Computed values

Calculations on substitutional B on the Ga site neighboring the Ga vacancy in GaN (gallium mononitride) (charge -1, spin 1, about C1 symmetry, nucleus: Ga with 4 N at 1.92 to 1.95 Å, 3.98 Å from the atom with the most spin) with r²SCAN on HSE06 geometries (remark: the isotropic part lacks core polarization; in a test radical the isotropic part was over 25% off the all-electron value) yield an isotropic ⁶⁹Ga hyperfine coupling a of -48.9 MHz and an axial ⁶⁹Ga hyperfine coupling b (A∥ = a + 2b) of 1.50 MHz.

With HSE06, we obtain for interstitial N in β-Ga2O3 (C2/m) (charge +2, spin 1/2, about C1 symmetry, nucleus: Ga with 6 O at 1.89 to 2.21 Å, 2.78 Å from the atom with the most spin) (remark: the isotropic part lacks core polarization) an isotropic ⁶⁹Ga hyperfine coupling a of 35.6 MHz and an axial ⁶⁹Ga hyperfine coupling b (A∥ = a + 2b) of 2.00 MHz.